DFT results

Compound, Symmetry, Case, Theory, Calculated band gap [eV]
MgScCu2Ga2, P-3m1, "(11-20) surface, 6.4 Å film", HISS+SOC, 0.00